DFT results

1. eulytite (bismuth orthosilicate): AMSET (on r2SCAN's bands) electron mobility (μe) in the PD 5.1 cm²/(V s), hole mobility in the photodiode 5.3 cm²/(V s)
2. N4 Sc1 Ti4 (I4/m, no. 87), double counting: following, bands: r2scan, kelvin: 600, wavelength: 5000: r2SCAN+DMFT at 600 K with no U on the anions, paramagnetic, from the conductivity under 0.5 eV ħω_p (DMFT, σ(ω) integrated from 0 to 0.5 eV) 4.37 eV
3. FeAsS (P21/c), wavelength: 850, thickness: 2000, diameter: 20, bias: 3, gap: HSE06, bands: semilocal: HSE06, with r2SCAN's spin-orbit correction theoretical band gap energy Eg of the photodiode material 1.30 eV
4. O6 Ru1 Sr3 (P21/c, no. 14): r2SCAN (remark: the magnetic order is undecided) net magnetization 0.2 Bohr magnetons per atom